Calculated properties

Ga3Al3P5As (space group P2), neutral P vacancy (site 2 of 3), 24-atom cell, from the pure elements by HSE (remark: doubtful: it includes the strain energy of another functional's geometry) => formation energy E_f 4.08 eV
ordered Al0.75Ga0.25Sb0.75As0.25 (space group R3m), neutral antisite Al on the As sublattice, 32-atom simulation cell, with respect to the elemental phases by r²SCAN => formation energy E_f 3.07 eV
Cu5NiPt2 (space group Pmmm), neutral antisite Cu on the Pt sublattice, 32-atom simulation cell, with respect to the elemental phases by vdW-DF-cx (remark: doubtful: it includes the strain energy of another functional's geometry) => formation energy E_f 0.40 eV
Ga6ScY2 (space group P-31m), neutral Sc vacancy defect, 54-atom simulation cell, with respect to the elemental phases by PET-OMat-S (machine-learned potential) => formation energy E_f 2.63 eV
Hf5TiC5N (space group P2/m), neutral C self-interstitial, 24-atom simulation cell, with respect to the elemental phases by MACE-MPA-0 (machine-learned potential) => formation energy E_f 3.74 eV
ordered Ga0.75Al0.25N (space group Fmm2), neutral N vacancy defect (site 1 of 4), 32-atom simulation cell, with respect to the elemental phases by r²SCAN => formation energy E_f 4.64 eV
Zn7PdCa2 (space group P-4m2), neutral Zn vacancy defect (site 5 of 5), 30-atom simulation cell, with respect to the elemental phases by GGA-PBEsol (remark: doubtful) => formation energy E_f 0.83 eV
Ga7Zn5La (space group C2), neutral interstitial O, 26-atom simulation cell, with respect to the elemental phases by LDA (remark: doubtful: it includes the strain energy of another functional's geometry) => formation energy E_f -2.57 eV